DFT results

crystal & system & functional & remark & result \\
\hline
reaction HI* → H* + I* on Ir(111) precovered with 1.9 (Cp) per nm² & 1.61 nm² cell & r2SCAN+rVV10//rev-vdW-DF2 & the same calculation in rev-vdW-DF2 missed its lab check on clean surfaces' barriers; the layer rearranges into a lower form than its reference; the layer has a lower arrangement that the search missed; counts from the reactant's rearranged layer; the top may be too high, as its layer is in a higher form than the reactant's; the saddle is mainly another motion than the bond's breaking & activation barrier relative to the adsorbed reactant 0.13 eV \\
Si2Cl6(ads) → SiCl2SiCl3(ads) + Cl(ads) on TiSi2(111) (C54 phase, Si termination, I precoverage 5.1 nm⁻²) & 1.36 nm² cell & RPBE//rev-vdW-DF2 & the layer rearranges into a higher form than its reference, and a lower one may exist; only an estimate, as no saddle converged; the reactant is unbound in this method, so this means little & activation barrier relative to the adsorbed reactant 3.57 eV \\
dissociation of adsorbed CH3CHCH into CH2CHCH* and H* on Al-terminated Ni2Al3(10-11) & - & r2SCAN+rVV10//rev-vdW-DF2 & the same calculation in rev-vdW-DF2 missed its lab check & activation barrier relative to the adsorbed reactant 1.07 eV \\
the reaction SiH2Cl2* → SiHCl2* + H* on Si-terminated CoSi2(111) precovered with 3.6 CO per nm² & 1.12 nm² cell & r2SCAN+rVV10//rev-vdW-DF2 & the same calculation in rev-vdW-DF2 missed its lab check on clean surfaces' barriers & activation barrier relative to the adsorbed reactant 0.74 eV; reverse activation barrier from the separately adsorbed products 1.32 eV; transition-state energy referenced to the vapour-phase reactant 0.28 eV \\
AlH3I* → AlH2I* + H* on the Al-terminated D0₂₃ ZrAl3(110) surface & - & r2SCAN+rVV10//rev-vdW-DF2 & the same calculation in rev-vdW-DF2 missed its lab check & activation barrier relative to the adsorbed reactant 0.10 eV \\
SiBr3N(CH3)2(a) → N(CH3)2(a) + SiBr3(a) at the Si-terminated Mo5Si3(110) surface & - & r2SCAN+rVV10//rev-vdW-DF2 & the same calculation in rev-vdW-DF2 missed its lab check; only an estimate, as no saddle converged; further bonds break past the saddle & activation barrier relative to the adsorbed reactant 0.04 eV; transition-state energy referenced to the vapour-phase reactant -0.66 eV \\
reaction Ru(chd)(CO)3* → Ru(CO)3* + chd* on Al-terminated RuAl(100) precovered with 16.1 H per nm² & 1.61 nm² cell, chd: 1,3-cyclohexadiene & r2SCAN+rVV10//rev-vdW-DF2 & the same calculation in rev-vdW-DF2 missed its lab check on clean surfaces' barriers; a lower path may have been missed; only an estimate, as no saddle converged & activation barrier relative to the adsorbed reactant 1.37 eV; transition-state energy referenced to the vapour-phase reactant -0.77 eV \\
reaction Ru(cymene)(tmm)* → Ru(CH2C(CH)CH2)(cymene)* + H* on Ru(0001) precovered with 7.5 NH per nm² & 1.59 nm² cell, cymene: p-cymene, tmm: trimethylenemethane & optB88-vdW//rev-vdW-DF2 & the same calculation in rev-vdW-DF2 missed its lab check on clean surfaces' barriers; the layer has a lower arrangement that the search missed & activation barrier relative to the adsorbed reactant 1.01 eV \\
the reaction Ni(iPr-dad)* → Ni* + iPr-dad* on Ni/Si-terminated NiSi(010) (axes b < a < c) & iPr-dad: 1,4-diisopropyl-1,4-diazabutadiene & RPBE//rev-vdW-DF2 & the surface itself rearranges; may include a sideways shift of the top layer, which this method favours & activation barrier relative to the adsorbed reactant 0.54 eV \\
reaction Cu(hfac)(cod)* → Cu(hfac)* + cod* on Al-terminated θ-CuAl2(001) precovered with 21.9 Cu per nm² & 1.83 nm² cell, cod: 1,5-cyclooctadiene, hfac: hexafluoroacetylacetonate & RPBE//rev-vdW-DF2 & the surface itself rearranges; the layer rearranges into a lower form than its reference; an adsorbed state may be short-lived; it may split as it lands; the barrier may be far too high, as the path may not begin at the reactant's lowest pose; counts from the reactant's rearranged layer; the top may be too high, as its layer is in a higher form than the reactant's; the layer is metastable; only an estimate, as no saddle converged; the reactant is unbound in this method, so this means little & activation barrier relative to the adsorbed reactant 0.41 eV \\
the reaction H2O* → OH* + H* on Mo(110) precovered with 1.7 C6H6 per nm² & 1.75 nm² cell & optB88-vdW//rev-vdW-DF2 & the same calculation in rev-vdW-DF2 missed its lab check on clean surfaces' barriers & activation barrier relative to the adsorbed reactant 0.44 eV; reverse activation barrier from the separately adsorbed products 1.83 eV \\
reaction H2* → 2 H* on Si-terminated PtSi(011) (axes b < a < c) precovered with 11.4 F per nm² & 1.58 nm² cell & RPBE//rev-vdW-DF2 & the surface itself rearranges; the layer rearranges into a lower form than its reference; an adsorbed state may be short-lived; the layer has a lower arrangement that the search missed; counts from the reactant's rearranged layer; the search may have missed a lower arrangement of the layer; may include a further rebuilding of the surface; the layer is metastable & activation barrier relative to the adsorbed reactant 1.74 eV \\
surface step Al(CH3)2Cl(ads) → Al(CH3)Cl(ads) + CH3(ads) on Al/Ir-terminated IrAl(110) with a preadsorbed F coverage of 9.8 nm⁻² & 1.02 nm² cell & rev-vdW-DF2 & this method missed its lab check on clean surfaces' barriers; the surface itself rearranges; the layer rearranges into a higher form than its reference, and a lower one may exist; an adsorbed state may be short-lived; it may split as it lands; the layer has a lower arrangement that the search missed; the barrier may be too high, as the path starts above the reactants' lowest state; the saddle has no imaginary mode on a rigid slab; the search may have missed a lower arrangement of the layer; may include a further rebuilding of the surface; an earlier saddle may be higher; further bonds break past the saddle & activation barrier relative to the adsorbed reactant 0.48 eV \\
reaction Rh(CH2CHCH)* → Rh* + CH2CHCH* on Al/Rh-terminated RhAl(110) precovered with 11.9 Al per nm² & 1.01 nm² cell & RPBE//rev-vdW-DF2 & the saddle has no imaginary mode on a rigid slab; the surface itself rearranges & activation barrier relative to the adsorbed reactant 0.34 eV; reverse activation barrier from the separately adsorbed products 1.03 eV \\
CH3CH2CH2* → CH3CH2CH* + H* on Al/Cu-terminated η2-CuAl(001) (axes b < c < a) & - & rev-vdW-DF2 & this method missed its lab check; the barrier may be too low, as DFT didn't follow the whole path & activation barrier relative to the adsorbed reactant 1.82 eV \\
reaction Rh(EtCp)(chd)* → Rh(cyclo[CH2CHCHCHCHCH])(EtCp)* + H* on Rh(211) & chd: 1,3-cyclohexadiene & RPBE//rev-vdW-DF2 & an adsorbate's ring lies on the surface, and has nearly left its metal; further bonds break past the saddle & activation barrier relative to the adsorbed reactant 0.62 eV \\
dissociation of adsorbed Ti(CH3)Cl3 into Ti(CH3)Cl2* and Cl* on Al-terminated Al3Ti(110) & - & r2SCAN+rVV10//rev-vdW-DF2 & the same calculation in rev-vdW-DF2 missed its lab check & activation barrier relative to the adsorbed reactant 0.62 eV; transition-state energy referenced to the vapour-phase reactant -1.71 eV \\
reaction Ru(CO)4* → Ru(CO)3* + CO* on Ru/Si-terminated CsCl-type RuSi(110) precovered with 5.1 Cl per nm² & 0.97 nm² cell & rev-vdW-DF2 & this method missed its lab check on clean surfaces' barriers; the layer rearranges into a higher form than its reference, and a lower one may exist; the barrier may be too high, as the path starts above the reactants' lowest state; the saddle has no imaginary mode on a rigid slab & activation barrier relative to the adsorbed reactant 0.73 eV \\
reaction SiH* → H* + Si* on Si-terminated Mo3Si(110) precovered with 14.8 Si per nm² & 1.35 nm² cell & optB88-vdW//rev-vdW-DF2 & the same calculation in rev-vdW-DF2 missed its lab check on clean surfaces' barriers; an adsorbed state may be short-lived; the layer has a lower arrangement that the search missed & activation barrier relative to the adsorbed reactant 0.69 eV \\
decomposition of adsorbed HCN to adsorbed CH and adsorbed N on silicon-terminated NbSi2(10-12) with 3.9 preadsorbed silicon atoms per square nanometer & 1.53 nm² cell & optB88-vdW//rev-vdW-DF2 & the same calculation in rev-vdW-DF2 missed its lab check on clean surfaces' barriers; the search may have missed a lower arrangement of the layer & activation barrier relative to the adsorbed reactant 1.12 eV; transition-state energy referenced to the vapour-phase reactant -0.49 eV \\
reaction Hf(CH3O)(MeCp)2(NH2)* → Hf(CH3O)(MeCp)2(NH)* + H* on Hf/N-terminated HfN(100) & - & rev-vdW-DF2 & this method missed its lab check & activation barrier relative to the adsorbed reactant 1.29 eV \\
reaction Co(CH3CH(CH2)NC(CH3)NCH(CH3)CH3)* → Co* + CH3CH(CH2)NC(CH3)NCH(CH3)CH3* on Co/Si-terminated CoSi(100) precovered with 15.4 Si per nm² & 1.56 nm² cell & optB88-vdW//rev-vdW-DF2 & the same calculation in rev-vdW-DF2 missed its lab check on clean surfaces' barriers; the surface itself rearranges; the layer rearranges into a higher form than its reference, and a lower one may exist; the layer is metastable & activation barrier relative to the adsorbed reactant 1.16 eV \\
the reaction PtHF5* → PtF5* + H* on Pt(111) & - & optB88-vdW//rev-vdW-DF2 & the same calculation in rev-vdW-DF2 missed its lab check; the path may rise further; only an estimate, as no saddle converged; further bonds break past the saddle & activation barrier relative to the adsorbed reactant 1.04 eV \\
the reaction AlH2(N(CH3)3)* → AlH(N(CH3)3)* + H* on Al-terminated NiAl(100) & - & rev-vdW-DF2 & this method missed its lab check & activation barrier relative to the adsorbed reactant 0.32 eV \\